Ba3CoSn2O9 (P-3m1) | r2SCAN+U | electron density of states mass 6.2 m_e | effective density of conduction states at 300 K 3.9e+20 per cm³ | distance to the next conduction band of its spin 0.02 eV | hole mass 2.1 m_e | hole density of states mass 3.5 m_e | effective density of valence states at 300 K 1.7e+20 per cm³
BaIr4S8 (C2/m) | DFT (r2SCAN) | mean Bader basin volume (Ba) 25.5 Å³ | mean Bader basin volume (Ir) 15.8 Å³ | mean Bader basin volume (S) 19.0 Å³
Pd5SbTe (P4/mmm), 121Sb Mössbauer spectrum | DFT (r2SCAN) | isomer shift against InSb (Sb) 1.41 mm/s | quadrupole coupling (Sb) 1.78 mm/s | field gradient Vzz (Sb) -4.05 ×10²¹ V/m² | field gradient's asymmetry (Sb) 0.00
Ba2PtP2 (C2/m) | r2SCAN+rVV10 | elastic constant (C44) 31.0 GPa | elastic constant (C55) 40.3 GPa | elastic constant (C66) 27.1 GPa | elastic constant (C15) -0.6 GPa | elastic constant (C25) 4.4 GPa | elastic constant (C35) -1.5 GPa
SrMg3TiN4 (I41/a) | DFT (r2SCAN) | energy of formation -1.27 eV per atom
InPSe3S (P1) | r2SCAN+rVV10 | elastic constant (C44) 21.1 GPa | elastic constant (C55) 22.0 GPa | elastic constant (C66) 14.2 GPa | elastic constant (C14) 1.9 GPa | elastic constant (C15) -2.5 GPa | elastic constant (C16) 0.3 GPa
NaFe4Mo5O20 (P-1) | r2SCAN+U | mean Bader basin volume (Na) 8.8 Å³ | mean Bader basin volume (Fe) 9.0 Å³ | mean Bader basin volume (Mo) 11.1 Å³ | mean Bader basin volume (O) 16.3 Å³
Ti3Zn (Pm-3m) | DFT (r2SCAN) | interband ε2 (3 eV) 17 | interband ε2 (5 eV) 6.7
PbZrO3 (Pnma) | DFT (r2SCAN) | mean Bader basin volume (Pb) 20.2 Å³ | mean Bader basin volume (Zr) 9.9 Å³ | mean Bader basin volume (O) 13.5 Å³
Sc4Bi2SbTe (P2/m) | r2SCAN+rVV10 | permittivity at 633 nm (ε1) 9.6 | permittivity at 633 nm (ε2) 13
TeSe2 (C2) | r2SCAN+rVV10 | gap slope with pressure -210 meV/GPa | calculated gap slope with log volume 3.59 eV | calculated least direct gap slope with log volume 4.26 eV | hydrostatic bulk modulus 17.1 GPa
CuAu12Al6 (R-3) | DFT (r2SCAN) | field gradient Vzz (Cu) -0.87 ×10²¹ V/m² | field gradient's asymmetry (Cu) 0.00 | quadrupole coupling size (Cu) 4.64 MHz | highest NQR line (Cu) 2.32 MHz | field gradient Vzz (Al) 1.84 ×10²¹ V/m² | field gradient's asymmetry (Al) 0.76
MnRh3S4 (P-43m) | DFT (r2SCAN) | largest spin moment within a sphere 1.54 μB
NbMoGaC (P-3m1) | DFT (r2SCAN) | reflectance (450 nm) 50 % | reflectance (550 nm) 46 % | reflectance (633 nm) 47 % | reflectance (650 nm) 50 %
MgSnP2O7 (P-1) | r2SCAN shifted to the HSE06 gap | refractive index at long wavelengths 1.78 | electronic permittivity 3.18 | refractive index at 589 nm 1.82 | birefringence at long wavelengths 0.037 | birefringence at 589 nm 0.042 | Abbe number 34
Ag3Zn7 (C2/m) | DFT (r2SCAN) | interband ε2 (3 eV) 7.5 | interband ε2 (5 eV) 2.5